Computed values

ZrSSe, 2D form by PBEsol => harmonic average of the effective mass of holes over crystal directions 0.197 m_0
YSc6InN8 in Cmmm by vdW-DF-cx => harmonic average of the effective mass of holes over crystal directions 0.390 m_0
In2GaAlO6 in P-6m2, -0.75% biaxial strain in the (0001) plane by WC (remark: doubtful) => harmonic average of the effective mass of holes over crystal directions 1.864 m_0
vacancy-ordered double perovskite Rb2SnCl6, -1.5% [110] uniaxial strain by AM05 (remark: doubtful) => harmonic average of the effective mass of holes over crystal directions 1.617 m_0
In2TeSe, 2D form by r2SCAN => harmonic average of the effective mass of holes over crystal directions 0.248 m_0, average in-plane Young's modulus of the sheet 48.86 N/m
SnSiO4 in P21, (010) in-plane biaxial strain of +1%, no out-of-plane cell relaxation by PBEsol (remark: doubtful) => harmonic average of the effective mass of holes over crystal directions 4.687 m_0
NaAuO2 in P-1, in the NaMnO2 lattice by PBE => harmonic average of the effective mass of holes over crystal directions 2.177 m_0
BrF3 in Cmc21 by r²SCAN+D3(BJ) => harmonic average of the effective mass of holes over crystal directions 2.090 m_0
Hf2N2O in I4/mmm by PBEsol (remark: doubtful) => harmonic average of the effective mass of holes over crystal directions 0.548 m_0
CSi2N4 in P21/m by GFN1-xTB (tight binding) => harmonic average of the effective mass of holes over crystal directions 1.983 m_0, Voigt–Reuss–Hill shear modulus 109.7 GPa, E_Hill 286.9 GPa, ν (Hill average) 0.308, empirically estimated Vickers hardness 16.56 GPa
MgZn2Se3 in P3m1 by PBEsol => harmonic average of the effective mass of holes over crystal directions 0.325 m_0, Voigt–Reuss–Hill shear modulus 22.12 GPa, E_Hill 58.90 GPa, elastic tensor component C11 90.87 GPa, elastic tensor component C12 45.06 GPa
21R-SiC in R3m, +1.6% biaxial strain in the (10-10) plane, other dimensions held by PBEsol => harmonic average of the effective mass of holes over crystal directions 0.632 m_0, strain-induced change in total energy 9.151 meV atom⁻¹, mean in-plane normal stress in the tension-positive convention 8.654 GPa; vs experimental value: unstrained SiC (alpha, wurtzite, P63mc): hole mass 1 m_e (300 K)
InGaAlAs3 in P1 by PBEsol => harmonic average of the effective mass of holes over crystal directions 0.101 m_0, energy relative to the ordered Cm structure 1.928 meV atom⁻¹
CsCl-type CsAu, under 4 GPa pressure by LDA => harmonic average of the effective mass of holes over crystal directions 0.102 m_0
Ge2SiN4 in Cc, +3% (100) biaxial strain by GLLB-SC (remark: doubtful) => harmonic average of the effective mass of holes over crystal directions 1.575 m_0
LiBiZr2O6 in C2/m by r2SCAN (remark: doubtful) => harmonic average of the effective mass of holes over crystal directions 2.204 m_0
Zn3GeO4 in R3m, -1% biaxial strain in the (0001) plane by rev-vdW-DF2 (remark: doubtful) => harmonic average of the effective mass of holes over crystal directions 3.464 m_0
MgPb4S3Se2 in Cm, strained +4.5% in shear between [001] and [010] by r2SCAN => harmonic average of the effective mass of holes over crystal directions 0.236 m_0, strain-induced change in total energy 6.118 meV atom⁻¹, shear stress component 1.554 GPa
RbCdCl3 in P63mc, in the RbCdBr3 lattice by LDA (remark: doubtful: the cells may differ in a second way, such as a distortion that only some of them made, so their differences needn't come from the stated change) => harmonic average of the effective mass of holes over crystal directions 1.388 m_0
ZrSn3S8 in R-3m, +1.6% [0001] uniaxial strain by r²SCAN+D3(BJ)-ATM (remark: doubtful) => harmonic average of the effective mass of holes over crystal directions 0.834 m_0
In2Ga4ScAlSe12 in P1, -1.5% (010) biaxial strain by PBEsol => harmonic average of the effective mass of holes over crystal directions 0.854 m_0, strain-induced change in total energy 1.692 meV atom⁻¹, mean in-plane normal stress in the tension-positive convention -0.758 GPa
YInN2 in R-3m by PBE => harmonic average of the effective mass of holes over crystal directions 0.627 m_0
Ba2Hf2O5S in I4/mmm, -0.75% uniaxial strain along [110] by PBE => harmonic average of the effective mass of holes over crystal directions 0.506 m_0, strain-induced change in total energy 0.738 meV atom⁻¹, σ_uniaxial (tensile > 0) -1.813 GPa
HgBe3S2Se2 in Pmm2 by r²SCAN+SOC (remark: doubtful) => harmonic average of the effective mass of holes over crystal directions 0.681 m_0